First-principles data

* HfTe (hafnium telluride) (space group Pnma): hybrid DFT (HSE06) ΔH_f -0.8 eV per atom
* Ti-In compound Ti5In (space group P-62m), -1% isotropic strain within the (0001) plane: DFT (r2SCAN) (remark: without LO-TO splitting) highest-frequency Γ mode without LO–TO splitting 266 cm-1